gas-phase reaction SiH3OCH(CH2N(CH3)2)(CH3) → SiHOCH(CH2N(CH3)2)(CH3) + H2; rev-vdW-DF2//PBE0-D3(BJ) (remark: not checked against measurements); enthalpy of reaction at 298 K 105.7 kJ/mol